Relaxed structures from a DFT study of AlH3Cl adsorbed on Al/Cu-terminated η2-CuAl(001) (axes b < c < a)

They can include metastable forms and reference structures, such as a clean host or a free molecule. Learned potentials proposed many of the starting structures, and made any amorphous part.

A slab (Al61ClCu55H3), relaxed in rev-vdW-DF2 with the first 80 atoms held:
120
Lattice="11.861 0 0 -5.7262 10.3872 0 0 0 27.5" pbc="T T F"
Al 3.222 1.439 6
Cu 5.719 1.651 6.026
Al -0.295 3.516 6
Cu 2.202 3.728 6.026
Al 8.048 5.594 6
Cu -1.315 5.806 6.026
Al 4.531 7.671 6
Cu 7.028 7.883 6.026
Al 1.013 9.749 6
Cu 3.511 9.961 6.026
Al 8.217 1.863 6.053
Al 4.699 3.94 6.053
Al 1.182 6.018 6.053
Al -2.335 8.095 6.053
Al 6.008 10.173 6.053
Cu 1.074 1.818 7.314
Cu 9.417 3.895 7.314
Cu 5.9 5.973 7.314
Cu 2.382 8.05 7.314
Cu -1.135 10.128 7.314
Cu 10.333 1.429 7.399
Cu 6.815 3.507 7.399
Cu 3.298 5.584 7.399
Cu -0.219 7.662 7.399
Cu -3.737 9.739 7.399
Al 5.745 1.694 8.638
Al 2.228 3.772 8.638
Al -1.29 5.849 8.638
Al 7.054 7.926 8.638
Al 3.536 10.004 8.638
Al 2.954 0.985 8.86
Al -0.563 3.063 8.86
Al 7.78 5.14 8.86
Al 4.263 7.217 8.86
Al 0.745 9.295 8.86
Al 0.163 0.276 9.083
Al 8.507 2.353 9.083
Al 4.989 4.431 9.083
Al 1.472 6.508 9.083
Al -2.046 8.586 9.083
Cu 7.436 0.541 10.321
Cu 3.919 2.618 10.321
Cu 0.401 4.696 10.321
Cu -3.116 6.773 10.321
Cu 5.227 8.851 10.321
Cu 4.834 0.152 10.406
Cu 1.317 2.229 10.406
Cu -2.201 4.307 10.406
Cu 6.143 6.384 10.406
Cu 2.625 8.462 10.406
Al 9.552 0.107 11.668
Cu 0.189 0.319 11.694
Al 2.686 0.531 11.72
Al 6.035 2.185 11.668
Cu 8.532 2.397 11.694
Al -0.832 2.608 11.72
Al 2.517 4.262 11.668
Cu 5.015 4.474 11.694
Al 7.512 4.686 11.72
Al -1 6.34 11.668
Cu 1.497 6.551 11.694
Al 3.995 6.763 11.72
Al -4.518 8.417 11.668
Cu -2.02 8.629 11.694
Al 0.477 8.841 11.72
Cu 7.404 0.486 12.982
Cu 3.886 2.564 12.982
Cu 0.369 4.641 12.982
Cu -3.148 6.718 12.982
Cu 5.195 8.796 12.982
Cu 4.802 0.097 13.067
Cu 1.284 2.175 13.067
Cu -2.233 4.252 13.067
Cu 6.111 6.33 13.067
Cu 2.593 8.407 13.067
Al 0.214 0.362 14.305
Al 8.557 2.44 14.305
Al 5.04 4.517 14.305
Al 1.523 6.595 14.305
Al -1.995 8.672 14.305
Al 5.794 1.766 14.521
Al 7.093 8.004 14.521
Al 3.578 10.075 14.542
Al 2.253 3.815 14.56
Al -1.264 5.893 14.56
Al 3.007 1.001 14.73
Al -0.543 3.097 14.736
Al 7.768 5.194 14.73
Al 4.291 7.268 14.743
Al 0.776 9.344 14.743
Cu 3.195 5.46 16.043
Cu -0.279 7.512 16.043
Cu 10.26 1.307 16.081
Cu 4.179 3.043 16.149
Cu 6.746 3.359 16.072
Cu 0.648 5.115 16.116
Cu -2.87 7.207 16.149
Cu -3.833 9.608 16.072
Cu 7.707 0.977 16.193
Cu 5.477 9.299 16.193
Al 0.603 1.043 17.147
Al 8.965 3.11 17.147
Al 5.384 5.127 17.119
Al -1.628 9.268 17.119
Cu 3.058 1.122 17.227
Cu 7.848 5.298 17.227
Cu 4.331 7.352 17.239
Cu 0.829 9.421 17.239
Al 5.514 1.294 17.294
Cu -0.445 3.264 17.259
Al 6.814 7.532 17.294
Al 3.268 9.551 17.288
Al 1.815 7.09 17.401
Al 2.097 3.404 17.454
Al -1.549 5.557 17.455
H 2.19 4.14 18.967
H -0.95 5.994 18.968
H 1.406 6.398 18.95
Al 0.525 4.905 19.06
Cl 0.164 4.294 21.069

A slab (Al61ClCu55H3), relaxed in rev-vdW-DF2 with the first 80 atoms held:
120
Lattice="11.861 0 0 -5.7262 10.3872 0 0 0 27.5" pbc="T T F"
Al 3.222 1.439 6
Cu 5.719 1.651 6.026
Al -0.295 3.516 6
Cu 2.202 3.728 6.026
Al 8.048 5.594 6
Cu -1.315 5.806 6.026
Al 4.531 7.671 6
Cu 7.028 7.883 6.026
Al 1.013 9.749 6
Cu 3.511 9.961 6.026
Al 8.217 1.863 6.053
Al 4.699 3.94 6.053
Al 1.182 6.018 6.053
Al -2.335 8.095 6.053
Al 6.008 10.173 6.053
Cu 1.074 1.818 7.314
Cu 9.417 3.895 7.314
Cu 5.9 5.973 7.314
Cu 2.382 8.05 7.314
Cu -1.135 10.128 7.314
Cu 10.333 1.429 7.399
Cu 6.815 3.507 7.399
Cu 3.298 5.584 7.399
Cu -0.219 7.662 7.399
Cu -3.737 9.739 7.399
Al 5.745 1.694 8.638
Al 2.228 3.772 8.638
Al -1.29 5.849 8.638
Al 7.054 7.926 8.638
Al 3.536 10.004 8.638
Al 2.954 0.985 8.86
Al -0.563 3.063 8.86
Al 7.78 5.14 8.86
Al 4.263 7.217 8.86
Al 0.745 9.295 8.86
Al 0.163 0.276 9.083
Al 8.507 2.353 9.083
Al 4.989 4.431 9.083
Al 1.472 6.508 9.083
Al -2.046 8.586 9.083
Cu 7.436 0.541 10.321
Cu 3.919 2.618 10.321
Cu 0.401 4.696 10.321
Cu -3.116 6.773 10.321
Cu 5.227 8.851 10.321
Cu 4.834 0.152 10.406
Cu 1.317 2.229 10.406
Cu -2.201 4.307 10.406
Cu 6.143 6.384 10.406
Cu 2.625 8.462 10.406
Al 9.552 0.107 11.668
Cu 0.189 0.319 11.694
Al 2.686 0.531 11.72
Al 6.035 2.185 11.668
Cu 8.532 2.397 11.694
Al -0.832 2.608 11.72
Al 2.517 4.262 11.668
Cu 5.015 4.474 11.694
Al 7.512 4.686 11.72
Al -1 6.34 11.668
Cu 1.497 6.551 11.694
Al 3.995 6.763 11.72
Al -4.518 8.417 11.668
Cu -2.02 8.629 11.694
Al 0.477 8.841 11.72
Cu 7.404 0.486 12.982
Cu 3.886 2.564 12.982
Cu 0.369 4.641 12.982
Cu -3.148 6.718 12.982
Cu 5.195 8.796 12.982
Cu 4.802 0.097 13.067
Cu 1.284 2.175 13.067
Cu -2.233 4.252 13.067
Cu 6.111 6.33 13.067
Cu 2.593 8.407 13.067
Al 0.214 0.362 14.305
Al 8.557 2.44 14.305
Al 5.04 4.517 14.305
Al 1.523 6.595 14.305
Al -1.995 8.672 14.305
Al 5.794 1.762 14.513
Al 2.25 3.847 14.548
Al -1.235 5.905 14.548
Al 7.089 8.002 14.513
Al 3.578 10.075 14.529
Al 3.003 1.013 14.73
Al 7.781 5.197 14.73
Al 4.289 7.263 14.74
Al 0.772 9.34 14.74
Al -0.529 3.12 14.797
Cu 6.726 3.372 16.05
Cu -3.811 9.596 16.05
Cu 10.252 1.291 16.066
Cu 4.184 3.044 16.138
Cu 3.194 5.468 16.062
Cu -2.872 7.211 16.137
Cu -0.271 7.515 16.061
Cu 7.696 0.982 16.177
Cu 5.488 9.291 16.176
Cu 0.65 5.117 16.288
Al 0.619 0.996 17.109
Al 8.918 3.1 17.109
Al 5.378 5.13 17.127
Al -1.621 9.264 17.127
Cu 3.069 1.107 17.234
Cu 7.832 5.299 17.234
Cu 4.353 7.369 17.232
Cu 0.835 9.447 17.232
Al 5.517 1.304 17.293
Al 6.822 7.538 17.293
Al 3.288 9.583 17.274
Cu -0.509 3.153 17.362
Al 2.128 3.369 17.41
Al -1.594 5.568 17.41
Al 1.861 7.167 17.374
Al 0.485 4.837 18.884
H 2.02 3.969 19.037
H -1.017 5.762 19.038
H -0.381 3.37 19.095
Cl 1.555 6.65 19.736

A slab (Al61ClCu55H3), relaxed in rev-vdW-DF2 with the first 80 atoms held:
120
Lattice="11.861 0 0 -5.7262 10.3872 0 0 0 27.5" pbc="T T F"
Al 3.222 1.439 6
Cu 5.719 1.651 6.026
Al -0.295 3.516 6
Cu 2.202 3.728 6.026
Al 8.048 5.594 6
Cu -1.315 5.806 6.026
Al 4.531 7.671 6
Cu 7.028 7.883 6.026
Al 1.013 9.749 6
Cu 3.511 9.961 6.026
Al 8.217 1.863 6.053
Al 4.699 3.94 6.053
Al 1.182 6.018 6.053
Al -2.335 8.095 6.053
Al 6.008 10.173 6.053
Cu 1.074 1.818 7.314
Cu 9.417 3.895 7.314
Cu 5.9 5.973 7.314
Cu 2.382 8.05 7.314
Cu -1.135 10.128 7.314
Cu 10.333 1.429 7.399
Cu 6.815 3.507 7.399
Cu 3.298 5.584 7.399
Cu -0.219 7.662 7.399
Cu -3.737 9.739 7.399
Al 5.745 1.694 8.638
Al 2.228 3.772 8.638
Al -1.29 5.849 8.638
Al 7.054 7.926 8.638
Al 3.536 10.004 8.638
Al 2.954 0.985 8.86
Al -0.563 3.063 8.86
Al 7.78 5.14 8.86
Al 4.263 7.217 8.86
Al 0.745 9.295 8.86
Al 0.163 0.276 9.083
Al 8.507 2.353 9.083
Al 4.989 4.431 9.083
Al 1.472 6.508 9.083
Al -2.046 8.586 9.083
Cu 7.436 0.541 10.321
Cu 3.919 2.618 10.321
Cu 0.401 4.696 10.321
Cu -3.116 6.773 10.321
Cu 5.227 8.851 10.321
Cu 4.834 0.152 10.406
Cu 1.317 2.229 10.406
Cu -2.201 4.307 10.406
Cu 6.143 6.384 10.406
Cu 2.625 8.462 10.406
Al 9.552 0.107 11.668
Cu 0.189 0.319 11.694
Al 2.686 0.531 11.72
Al 6.035 2.185 11.668
Cu 8.532 2.397 11.694
Al -0.832 2.608 11.72
Al 2.517 4.262 11.668
Cu 5.015 4.474 11.694
Al 7.512 4.686 11.72
Al -1 6.34 11.668
Cu 1.497 6.551 11.694
Al 3.995 6.763 11.72
Al -4.518 8.417 11.668
Cu -2.02 8.629 11.694
Al 0.477 8.841 11.72
Cu 7.404 0.486 12.982
Cu 3.886 2.564 12.982
Cu 0.369 4.641 12.982
Cu -3.148 6.718 12.982
Cu 5.195 8.796 12.982
Cu 4.802 0.097 13.067
Cu 1.284 2.175 13.067
Cu -2.233 4.252 13.067
Cu 6.111 6.33 13.067
Cu 2.593 8.407 13.067
Al 0.214 0.362 14.305
Al 8.557 2.44 14.305
Al 5.04 4.517 14.305
Al 1.523 6.595 14.305
Al -1.995 8.672 14.305
Al 5.788 1.768 14.531
Al 2.271 3.844 14.524
Al 3.578 10.077 14.524
Al -1.27 5.9 14.571
Al 7.089 7.969 14.57
Al 2.984 1.028 14.739
Al -0.51 3.084 14.73
Al 7.802 5.177 14.732
Al 4.256 7.274 14.73
Al 0.769 9.342 14.739
Cu 10.246 1.296 16.066
Cu 6.74 3.378 16.065
Cu 3.223 5.444 16.066
Cu -0.328 7.542 16.072
Cu -3.789 9.585 16.071
Cu 7.702 0.994 16.181
Cu 4.188 3.07 16.181
Cu 0.651 5.135 16.164
Cu -2.857 7.211 16.166
Cu 5.491 9.281 16.163
Al 0.588 0.972 17.114
Al 8.949 3.118 17.135
Al 5.445 5.187 17.134
Al 1.876 7.216 17.115
Cu 3.043 1.141 17.221
Cu -0.462 3.205 17.225
Cu 7.888 5.32 17.233
Cu 4.338 7.375 17.224
Cu 0.839 9.448 17.222
Al 5.489 1.261 17.266
Al 1.995 3.389 17.295
Al 3.313 9.615 17.295
Al -1.67 9.222 17.396
Al -1.443 5.486 17.483
Al 6.809 7.616 17.481
H -1.425 6.043 19.065
H 7.288 7.901 19.064
Al -3.169 6.687 19.249
Cl -1.992 8.678 19.64
H 8.317 6.051 20.653

A slab (Al61ClCu55H3), relaxed in rev-vdW-DF2 with the first 80 atoms held:
120
Lattice="11.861 0 0 -5.7262 10.3872 0 0 0 27.5" pbc="T T F"
Al 3.222 1.439 6
Cu 5.719 1.651 6.026
Al -0.295 3.516 6
Cu 2.202 3.728 6.026
Al 8.048 5.594 6
Cu -1.315 5.806 6.026
Al 4.531 7.671 6
Cu 7.028 7.883 6.026
Al 1.013 9.749 6
Cu 3.511 9.961 6.026
Al 8.217 1.863 6.053
Al 4.699 3.94 6.053
Al 1.182 6.018 6.053
Al -2.335 8.095 6.053
Al 6.008 10.173 6.053
Cu 1.074 1.818 7.314
Cu 9.417 3.895 7.314
Cu 5.9 5.973 7.314
Cu 2.382 8.05 7.314
Cu -1.135 10.128 7.314
Cu 10.333 1.429 7.399
Cu 6.815 3.507 7.399
Cu 3.298 5.584 7.399
Cu -0.219 7.662 7.399
Cu -3.737 9.739 7.399
Al 5.745 1.694 8.638
Al 2.228 3.772 8.638
Al -1.29 5.849 8.638
Al 7.054 7.926 8.638
Al 3.536 10.004 8.638
Al 2.954 0.985 8.86
Al -0.563 3.063 8.86
Al 7.78 5.14 8.86
Al 4.263 7.217 8.86
Al 0.745 9.295 8.86
Al 0.163 0.276 9.083
Al 8.507 2.353 9.083
Al 4.989 4.431 9.083
Al 1.472 6.508 9.083
Al -2.046 8.586 9.083
Cu 7.436 0.541 10.321
Cu 3.919 2.618 10.321
Cu 0.401 4.696 10.321
Cu -3.116 6.773 10.321
Cu 5.227 8.851 10.321
Cu 4.834 0.152 10.406
Cu 1.317 2.229 10.406
Cu -2.201 4.307 10.406
Cu 6.143 6.384 10.406
Cu 2.625 8.462 10.406
Al 9.552 0.107 11.668
Cu 0.189 0.319 11.694
Al 2.686 0.531 11.72
Al 6.035 2.185 11.668
Cu 8.532 2.397 11.694
Al -0.832 2.608 11.72
Al 2.517 4.262 11.668
Cu 5.015 4.474 11.694
Al 7.512 4.686 11.72
Al -1 6.34 11.668
Cu 1.497 6.551 11.694
Al 3.995 6.763 11.72
Al -4.518 8.417 11.668
Cu -2.02 8.629 11.694
Al 0.477 8.841 11.72
Cu 7.404 0.486 12.982
Cu 3.886 2.564 12.982
Cu 0.369 4.641 12.982
Cu -3.148 6.718 12.982
Cu 5.195 8.796 12.982
Cu 4.802 0.097 13.067
Cu 1.284 2.175 13.067
Cu -2.233 4.252 13.067
Cu 6.111 6.33 13.067
Cu 2.593 8.407 13.067
Al 0.214 0.362 14.305
Al 8.557 2.44 14.305
Al 5.04 4.517 14.305
Al 1.523 6.595 14.305
Al -1.995 8.672 14.305
Al -1.261 5.924 14.519
Al 7.097 7.999 14.546
Al 3.587 10.07 14.52
Al 5.769 1.745 14.555
Al 2.261 3.818 14.55
Al -0.578 3.11 14.721
Al 7.804 5.189 14.747
Al 4.295 7.268 14.744
Al 0.789 9.305 14.712
Al 2.989 1.032 14.779
Cu 3.243 5.433 16.029
Cu 7.689 0.956 16.12
Cu 10.262 1.276 16.07
Cu 4.172 3.031 16.134
Cu 6.704 3.381 16.053
Cu 0.633 5.125 16.119
Cu -0.322 7.522 16.064
Cu -3.807 9.621 16.094
Cu -2.873 7.219 16.197
Cu 5.501 9.285 16.199
Al 0.628 1.036 17.15
Al 8.895 3.044 17.113
Al 1.888 7.178 17.108
Al -1.602 9.351 17.135
Cu -0.506 3.217 17.212
Cu 7.835 5.27 17.247
Cu 4.342 7.34 17.241
Cu 0.854 9.414 17.191
Cu 3.101 1.204 17.345
Al -1.535 5.45 17.291
Al 6.779 7.467 17.292
Al 3.302 9.603 17.286
Al 1.954 3.486 17.415
Al 5.308 4.996 17.437
Al 5.623 1.313 17.466
H 2.464 4.005 18.919
H 4.801 4.332 18.971
Al 3.867 2.876 19.238
Cl 6.147 1.862 19.602
H 3.418 2.584 20.73

A slab (Al61ClCu55H3), relaxed in rev-vdW-DF2 with the first 80 atoms held:
120
Lattice="11.861 0 0 -5.7262 10.3872 0 0 0 27.5" pbc="T T F"
Al 3.222 1.439 6
Cu 5.719 1.651 6.026
Al -0.295 3.516 6
Cu 2.202 3.728 6.026
Al 8.048 5.594 6
Cu -1.315 5.806 6.026
Al 4.531 7.671 6
Cu 7.028 7.883 6.026
Al 1.013 9.749 6
Cu 3.511 9.961 6.026
Al 8.217 1.863 6.053
Al 4.699 3.94 6.053
Al 1.182 6.018 6.053
Al -2.335 8.095 6.053
Al 6.008 10.173 6.053
Cu 1.074 1.818 7.314
Cu 9.417 3.895 7.314
Cu 5.9 5.973 7.314
Cu 2.382 8.05 7.314
Cu -1.135 10.128 7.314
Cu 10.333 1.429 7.399
Cu 6.815 3.507 7.399
Cu 3.298 5.584 7.399
Cu -0.219 7.662 7.399
Cu -3.737 9.739 7.399
Al 5.745 1.694 8.638
Al 2.228 3.772 8.638
Al -1.29 5.849 8.638
Al 7.054 7.926 8.638
Al 3.536 10.004 8.638
Al 2.954 0.985 8.86
Al -0.563 3.063 8.86
Al 7.78 5.14 8.86
Al 4.263 7.217 8.86
Al 0.745 9.295 8.86
Al 0.163 0.276 9.083
Al 8.507 2.353 9.083
Al 4.989 4.431 9.083
Al 1.472 6.508 9.083
Al -2.046 8.586 9.083
Cu 7.436 0.541 10.321
Cu 3.919 2.618 10.321
Cu 0.401 4.696 10.321
Cu -3.116 6.773 10.321
Cu 5.227 8.851 10.321
Cu 4.834 0.152 10.406
Cu 1.317 2.229 10.406
Cu -2.201 4.307 10.406
Cu 6.143 6.384 10.406
Cu 2.625 8.462 10.406
Al 9.552 0.107 11.668
Cu 0.189 0.319 11.694
Al 2.686 0.531 11.72
Al 6.035 2.185 11.668
Cu 8.532 2.397 11.694
Al -0.832 2.608 11.72
Al 2.517 4.262 11.668
Cu 5.015 4.474 11.694
Al 7.512 4.686 11.72
Al -1 6.34 11.668
Cu 1.497 6.551 11.694
Al 3.995 6.763 11.72
Al -4.518 8.417 11.668
Cu -2.02 8.629 11.694
Al 0.477 8.841 11.72
Cu 7.404 0.486 12.982
Cu 3.886 2.564 12.982
Cu 0.369 4.641 12.982
Cu -3.148 6.718 12.982
Cu 5.195 8.796 12.982
Cu 4.802 0.097 13.067
Cu 1.284 2.175 13.067
Cu -2.233 4.252 13.067
Cu 6.111 6.33 13.067
Cu 2.593 8.407 13.067
Al 0.214 0.362 14.305
Al 8.557 2.44 14.305
Al 5.04 4.517 14.305
Al 1.523 6.595 14.305
Al -1.995 8.672 14.305
Al 5.798 1.758 14.514
Al 2.259 3.846 14.53
Al -1.241 5.908 14.53
Al 7.078 8.006 14.508
Al 3.577 10.075 14.542
Al 2.995 1.006 14.717
Al 7.778 5.19 14.725
Al 4.289 7.265 14.746
Al 0.775 9.345 14.745
Al -0.521 3.127 14.82
Cu -0.275 7.513 16.036
Cu -3.825 9.591 16.048
Cu 10.262 1.303 16.088
Cu 4.189 3.028 16.119
Cu 6.733 3.362 16.055
Cu 3.194 5.46 16.055
Cu -2.898 7.211 16.1
Cu 7.706 0.976 16.199
Cu 0.651 5.098 16.244
Cu 5.471 9.289 16.192
Al 0.616 0.996 17.123
Al 8.941 3.114 17.114
Al 5.372 5.119 17.126
Al -1.626 9.245 17.12
Cu 3.074 1.084 17.208
Cu 7.825 5.298 17.229
Cu 0.828 9.426 17.244
Al 5.516 1.289 17.289
Cu 4.326 7.353 17.25
Al 6.806 7.531 17.289
Al 3.274 9.563 17.295
Cu -0.462 3.196 17.43
Al 2.145 3.341 17.386
Al -1.614 5.596 17.366
Al 1.819 7.119 17.404
Al 0.488 5.028 18.85
H -1.004 5.918 18.992
H 1.303 6.536 19.01
H -0.412 3.545 19.101
Cl 2.409 4 19.675
